Calculated properties

Crystal & Space group & Case & Functional & Remark & Result & measured \\
\hline
vacancy-ordered double perovskite cesium tin(IV) chloride & - & - & optB88-vdW & doubtful & directionally averaged hole effective mass (harmonic mean) 1.839 mₑ & - \\
HfSSe & - & 2D sheet, uniaxially strained by +3.2% along a shortest lattice vector & PBE & - & directionally averaged hole effective mass (harmonic mean) 0.212 mₑ; energy difference ΔE with respect to the unstrained lattice 8.343 meV atom⁻¹; uniaxial stress (tension positive) 2.104 N/m & - \\
ordered Hf0.5Ti0.5O2 & I-4m2, no. 119 & - & r2SCAN & - & directionally averaged hole effective mass (harmonic mean) 2.501 mₑ & - \\
lithium manganese vanadium oxide (Li2MnV3O8) & R3m, no. 160 & uniaxial ε_[0001] = -1.5%, ε⊥ = 0 & PBE & doubtful: the gap is so narrow that the bands may be inverted & directionally averaged hole effective mass (harmonic mean) 2.000 mₑ & - \\
In3GaSe3S & P3m1, no. 156 & under 8 GPa pressure & PBEsol+D3 & - & directionally averaged hole effective mass (harmonic mean) 0.322 mₑ & - \\
GeSi2O6 & C222, no. 21 & - & PBEsol & doubtful & directionally averaged hole effective mass (harmonic mean) 3.014 mₑ & - \\
Zn4S3O & Cm & -1.2% biaxial strain in the (010) plane & PBEsol & - & directionally averaged hole effective mass (harmonic mean) 0.365 mₑ; energy difference ΔE with respect to the unstrained lattice 2.228 meV atom⁻¹; mean in-plane normal stress in the tension-positive convention -1.668 GPa & - \\
MgCd2Se3 & P21 & -0.5% uniaxial strain along [010] & mBJ & - & directionally averaged hole effective mass (harmonic mean) 0.589 mₑ & - \\
GeSi5N8 & Pm & -3% biaxial strain in the (001) plane, other dimensions held & PBEsol & - & directionally averaged hole effective mass (harmonic mean) 1.203 mₑ; mean in-plane normal stress in the tension-positive convention -18.31 GPa & - \\
double perovskite LiSr2ReO6 & Fm-3m, no. 225 & +2% [111] uniaxial strain & PBEsol & doubtful & directionally averaged hole effective mass (harmonic mean) 1.554 mₑ & - \\
CsAlSeTe & Fmmm, no. 69 & +1.5% [010] uniaxial strain & PBE & doubtful & directionally averaged hole effective mass (harmonic mean) 0.610 mₑ & - \\
zinc(II) selenide (ZnSe) & R3m, no. 160 & - & PBEsol & - & directionally averaged hole effective mass (harmonic mean) 0.232 mₑ & ZnSe (zincblende, F-43m): hole mass 0.6 m_e (300 K) \\
CdHfO3 & Cm & - & LDA & - & directionally averaged hole effective mass (harmonic mean) 1.455 mₑ & - \\
GeSSe & Pc, no. 7 & - & PBEsol & - & directionally averaged hole effective mass (harmonic mean) 0.500 mₑ; total energy with respect to the I212121-ordered phase 0.664 meV atom⁻¹ & - \\
AgCu3O2 & R-3m & - & PBEsol & - & directionally averaged hole effective mass (harmonic mean) 0.486 mₑ & - \\
barium strontium iron hydride (BaSrFeH6) & F-43m, no. 216 & - & PBE & doubtful & directionally averaged hole effective mass (harmonic mean) 7.180 mₑ & - \\
magnesium zinc aluminum nitride (Mg3Zn3Al4N8) & C2, no. 5 & +1.5% [010] uniaxial strain & r2SCAN & doubtful & directionally averaged hole effective mass (harmonic mean) 1.180 mₑ & - \\
gallium aluminum arsenide (Ga2AlAs3) & P3m1, no. 156 & - & PBEsol+D3 & - & directionally averaged hole effective mass (harmonic mean) 0.127 mₑ; modulus of rigidity (Hill average) 41.52 GPa; aggregate Young's modulus Y (VRH) 104.6 GPa; elastic stiffness constant C11 135.9 GPa; elastic stiffness constant C12 45.05 GPa & - \\
yttrium scandium gallium nitride (Y2ScGaN4) & R-3m, no. 166 & -1.5% [1-100] uniaxial strain & mBJ & - & directionally averaged hole effective mass (harmonic mean) 0.712 mₑ & - \\
RbLi3O2 & P-3m1 & - & PBE+D3 & - & directionally averaged hole effective mass (harmonic mean) 6.158 mₑ & - \\
sodium mercury iodide (Na2HgI4) & I-4, no. 82 & +2% biaxial strain parallel to (001) & PBE & - & directionally averaged hole effective mass (harmonic mean) 1.044 mₑ & - \\
Mg2Hg2Se3Te & Cm & - & PW91 & doubtful: the gap is so narrow that the bands may be inverted & directionally averaged hole effective mass (harmonic mean) 0.176 mₑ & - \\
lead hafnium zirconium oxide (Pb2HfZrO6) & Fm-3m, no. 225 & - & LDA & doubtful & directionally averaged hole effective mass (harmonic mean) 1.638 mₑ & - \\
Cs2CaH2Cl2 & P4/mmm & - & r2SCAN+D3(BJ) & doubtful & directionally averaged hole effective mass (harmonic mean) 3.643 mₑ & - \\
scandium tantalate (ScTaO4) & P-4m2, no. 115 & - & RPBE & - & directionally averaged hole effective mass (harmonic mean) 1.450 mₑ & - \\
ordered WS1.5Se0.5 & P3m1, no. 156 & - & PBE & - & directionally averaged hole effective mass (harmonic mean) 0.747 mₑ & - \\
Hf2ZrSi3N8 & P1 & -1% biaxial strain in the (010) plane & PBEsol & - & directionally averaged hole effective mass (harmonic mean) 1.458 mₑ; energy difference ΔE with respect to the unstrained lattice 2.315 meV atom⁻¹; mean in-plane normal stress in the tension-positive convention -3.106 GPa & - \\
sodium lutetium sulfide (NaLuS2) & R-3m, no. 166 & +2.4% [1-100]/[11-20] shear strain & r2SCAN & - & directionally averaged hole effective mass (harmonic mean) 0.569 mₑ; energy difference ΔE with respect to the unstrained lattice 1.819 meV atom⁻¹; shear stress σs 1.125 GPa & - \\
β-silicon nitride & - & -1% biaxial strain parallel to (0001) & GFN1-xTB (tight binding) & - & directionally averaged hole effective mass (harmonic mean) 1.655 mₑ; energy difference ΔE with respect to the unstrained lattice 2.914 meV atom⁻¹; mean in-plane normal stress in the tension-positive convention -4.162 GPa & - \\
Ge4S2SeTe & Pm, no. 6 & +2% biaxial strain parallel to (001) & GLLB-SC & - & directionally averaged hole effective mass (harmonic mean) 0.460 mₑ & - \\
corundum-type In2O3 & R-3c & +1.5% uniaxial strain along [0001] & PBEsol & doubtful & directionally averaged hole effective mass (harmonic mean) 1.611 mₑ & - \\
ScAl2P2As & P-6m2, no. 187 & - & PBE+D3(BJ) & doubtful: the gap is so narrow that the bands may be inverted & directionally averaged hole effective mass (harmonic mean) 0.420 mₑ & - \\